Calculated properties

Calculations on tetragonal Ag$_2$MgGeS$_4$ [#111] with strained cells' stresses (r2SCAN) yield an input longitudinal modulus for the AMSET calculation of 84 GPa.

With DFT (r2SCAN), we obtain for Ti6Zn5In [P4/mmm] a net magnetization of 0.00 Bohr magnetons per atom.

With isotropic Eliashberg theory in r2SCAN, we obtain for C15 TiCr$_2$ a T$_c$ (iso. Eliashberg, r2SCAN, incl. any SOC correction) of 0.0 K.

Calculations on tetragonal Li$_3$YMg$_4$ [#123] with phonons alone in r2SCAN, at 300 K yield an electron MFP at room temperature (r²SCAN, incl. SOC correction if any) of 9.0 nm and a phonon-limited electrical resistivity at room temperature (r2SCAN, including any spin-orbit correction) of 16.47 μΩ-cm.